DFT results

According to optB88-vdW//r²SCAN+rVV10, RuO4 adsorbed on a full inhibitor layer of butylphosphonic acid (bound by BuPO3H2 + OH* → PC4H10O3* + H2O; 3.4 per nm²), less one molecule per cell, on OH-terminated amorphous SiO2 (4.1 OH nm⁻²) (in-plane cell area 1.45 nm²) (remark: not checked against measurements; one patch of a glass that a learned potential made; the slab has a lower form) has a molecular adsorption energy (negative if bound) of -0.78 eV.